{"compound": "ZrS2", "space_group": "P21/m", "method": "GFN1-xTB (tight binding)", "remark": "doubtful: it relaxed to a cell whose proportions differ from the given one's by over 8%", "volume [Å³ per atom]": 20.7}
{"compound": "Pb2CuS3", "space_group": "Immm, orthorhombic", "method": "SevenNet-l3i5 (machine-learned potential)", "remark": "without LO-TO splitting", "top optical phonon [cm⁻¹]": 253}